DFT results

Q: What does mBEEF give for orthorhombic Ti$_{2}$VSi$_{3}$ (Amm2)?
A: The DOS within ~0.2 eV of E$_{F}$ is 0.533 states/eV per atom.

Task: estimate the PBEsol result for LaN2 (I4/mmm).
Answer: DOS within ~0.2 eV of E$_{F}$ 0.645 states/eV per atom, Fermi-surface average of v$_{F}$ 4.672 10⁵ m/s, directionally averaged bare plasma frequency 5.755 eV, ħω_p,ab 4.962 eV, c-axis Drude plasma frequency 7.078 eV and directionally averaged resistivity–mean free path product 8.556 10⁻¹⁶ Ω m²